Simulation summary

| Compound | System | Functional | Remark | Smallest eigenvalue of the on-site force-constant matrix of B [eV/Å²] | on-site IFC of B (intermediate axis) [eV/Å²] | Largest eigenvalue of the on-site force-constant matrix of B [eV/Å²] |
|---|---|---|---|---|---|---|
| InAs | boron interstitial defect, q = +1 | r2SCAN meta-GGA | the host's gap nearly or wholly closes in this functional | 1.7 | 1.7 | 33.9 |